DFT results

Within DFT (PBEsol), a Se-on-S substitution (Se_S) (site 2 of 3) in Cu3SbS4 (Pmn2_1, #31) (1 in every 16 substituted) is found to have a N(E) within ~0.4 eV of E_F of 0.352 states/eV per atom. Ba3MgO (Pm-3m, #221) was studied in WC, where its N(E) within ~0.4 eV of E_F equals 0.941 states/eV per atom. Within mBEEF, a neutral Cu-on-Mg antisite defect (Cu_Mg) (next to 5 Cu and 3 Ir) in Mg3IrCu2 (P-3m1, #164) (supercell of 48 atoms) is found to have a N(E) within ~0.4 eV of E_F of 0.312 states/eV per atom. Within rVV10, a Bi-on-Ta substitution (Bi_Ta) in HfZrTaS6 (P3m1, #156) (1 in every 4 substituted) is found to have a N(E) within ~0.4 eV of E_F of 0.224 states/eV per atom. A Ca-on-Sn substitution (Ca_Sn) in L12 Pt3Sn (Pm-3m, #221) (1 in every 8 substituted) was studied in HSE06 hybrid DFT, where its N(E) within ~0.4 eV of E_F equals 0.338 states/eV per atom. Within HSE06 hybrid DFT, a Bi-on-Cu substitution (Bi_Cu) in güggenite (MgCu2O3) (12.5% Bi doping) (remark: doubtful: the cells may differ in a second way, such as a distortion that only some of them made, so their differences needn't come from the stated change) is found to have a N(E) within ~0.4 eV of E_F of 0.159 states/eV per atom. Within r²SCAN+rVV10, Heusler TiPd2Sn (Fm-3m) is found to have a N(E) within ~0.4 eV of E_F of 0.593 states/eV per atom. Mn substituting for Mg (13-fold site) in Mg3RhAg2 (P4/mmm) (1 in 12) was studied in DFT-LDA, where its N(E) within ~0.4 eV of E_F equals 0.334 states/eV per atom, its DOS spin polarization near E_F equals 2.31 %, its M_tot per cell equals 3.925 μ_B and its maximum spin magnetic moment on a single atom equals 3.651 μ_B. Within r2SCAN meta-GGA, MgPt6Pd (Fm-3m) is found to have a N(E) within ~0.4 eV of E_F of 0.943 states/eV per atom. Within SG4, Ta2Nb2TiC5 (R3m, #160) is found to have a N(E) within ~0.4 eV of E_F of 0.330 states/eV per atom. A Si-on-Ge substitution (Si_Ge) in Ti5Ge3 (P6_3/mcm, #193) (1 in every 12 substituted) was studied in HSEsol, where its N(E) within ~0.4 eV of E_F equals 0.418 states/eV per atom. Within r²SCAN+rVV10, a neutral W-on-Se antisite (next to 3 W) in TaWSe4 (P-6m2) (24-atom cell) is found to have a N(E) within ~0.4 eV of E_F of 0.497 states/eV per atom. Within DFT (PBEsol), a neutral Ti-site vacancy (v_Ti) in TiV3 (Fm-3m, #225) (supercell of 32 atoms) is found to have a N(E) within ~0.4 eV of E_F of 1.618 states/eV per atom. Within DFT-LDA, a neutral As interstitial (As_i) in Ba2GaAsP (Pmmn, #59) (supercell of 30 atoms) is found to have a N(E) within ~0.4 eV of E_F of 0.324 states/eV per atom. Within rev-vdW-DF2, a Cl-on-Te substitution (Cl_Te) in kotulskite (palladium monotelluride) (P6_3/mmc, #194) (1 in every 24 substituted) (remark: doubtful) is found to have a N(E) within ~0.4 eV of E_F of 0.459 states/eV per atom. A neutral Nb-on-Ta antisite defect (Nb_Ta) (site 1 of 2) in ordered Ta0.75Nb0.25W (Pmmm, #47) (supercell of 32 atoms) was studied in HSE06 hybrid DFT, where its N(E) within ~0.4 eV of E_F equals 0.651 states/eV per atom. Pd substituting for Zn (6-fold site) in SrZn5 (P6/mmm) (1 in 30) was studied in DFT (PBEsol), where its N(E) within ~0.4 eV of E_F equals 0.401 states/eV per atom. A Na-on-Ta substitution (Na_Ta) in cubic Laves phase TaCr2 (1 in every 8 substituted) was studied in DFT-LDA, where its N(E) within ~0.4 eV of E_F equals 0.830 states/eV per atom. Within DFT (PBEsol), Zn substituting for Nb (12-fold site) in Nb5Te4 (I4/m) (1 in 25) (remark: doubtful: it relaxed to a cell whose proportions differ from the given one's by over 8%) is found to have a N(E) within ~0.4 eV of E_F of 0.650 states/eV per atom. A Ta-on-Y substitution (Ta_Y) in YPd7 (Fm-3m, #225) (1 in every 4 substituted) was studied in r2SCAN meta-GGA (remark: doubtful), where its N(E) within ~0.4 eV of E_F equals 0.960 states/eV per atom. Within r2SCAN meta-GGA, a neutral In vacancy (site 5 of 7) in In7N2P2Sb3 (R3m) (42-atom cell) is found to have a N(E) within ~0.4 eV of E_F of 0.245 states/eV per atom. Ta substituting for Nb in LaNb2Fe9 (C2/m) (1 in 6) was studied in r2SCAN meta-GGA, where its N(E) within ~0.4 eV of E_F equals 0.768 states/eV per atom, its DOS spin polarization near E_F equals -9.40 %, its M_tot per cell equals 55.95 μ_B and its maximum spin magnetic moment on a single atom equals 2.720 μ_B. Within DFT (PBEsol), Ru substituting for Ag in Ti2Ag (I4/mmm) (1 in 9) is found to have a N(E) within ~0.4 eV of E_F of 0.693 states/eV per atom. A neutral Mg-on-Ag antisite in Mg4La5Ag (P4/mmm) (40-atom cell) was studied in HSE06 hybrid DFT, where its N(E) within ~0.4 eV of E_F equals 0.866 states/eV per atom. Within DFT (PBEsol), CaAuCuGe2 (I-4m2, #119) is found to have a N(E) within ~0.4 eV of E_F of 0.317 states/eV per atom. Within r²SCAN+rVV10, a neutral Ni-site vacancy (V_Ni) (site 3 of 5) in Co3Ni5 (Pmm2, #25) (supercell of 32 atoms) is found to have a N(E) within ~0.4 eV of E_F of 1.017 states/eV per atom, a DOS spin polarization near E_F of -72.93 %, a M_tot per cell of 36.52 μ_B and a maximum spin magnetic moment on a single atom of 2.036 μ_B. A Pt-on-Au substitution (Pt_Au) (next to 2 Au and 10 Ni) in Ni13Au3 (Amm2, #38) (1 in every 6 substituted) was studied in TM, where its N(E) within ~0.4 eV of E_F equals 1.298 states/eV per atom, its M_tot per cell equals 16.83 μ_B and its maximum spin magnetic moment on a single atom equals 0.728 μ_B. Hf2Ta2Se2Te5S (Cm, #8) was studied in r²SCAN+rVV10 (remark: doubtful: the cells may differ in a second way, such as a distortion that only some of them made, so their differences needn't come from the stated change), where its N(E) within ~0.4 eV of E_F equals 0.324 states/eV per atom and its formation energy referenced to the Pm phases of HfTaSeTe3 and HfTaSeS3 equals 0.684 meV per atom. Within r2SCAN meta-GGA, a Mn-on-Co substitution (Mn_Co) (next to 2 Co, 4 Cr and 6 Hf) in HfCrCo (Amm2, #38) (1 in every 12 substituted) is found to have a N(E) within ~0.4 eV of E_F of 1.004 states/eV per atom. Ca6Mg3Cu10Au2Ga9 (C2, #5) (middle dopant pair) was studied in vdW-DF2, where its N(E) within ~0.4 eV of E_F equals 0.483 states/eV per atom. A neutral Nb vacancy in NbPd6Zn (P4/mmm) (32-atom cell) was studied in HSE06 hybrid DFT, where its N(E) within ~0.4 eV of E_F equals 0.555 states/eV per atom. A Ta-on-Nb substitution (Ta_Nb) in NbVInC (P-3m1, #164) (1 in every 8 substituted) was studied in optB88-vdW, where its N(E) within ~0.4 eV of E_F equals 0.598 states/eV per atom.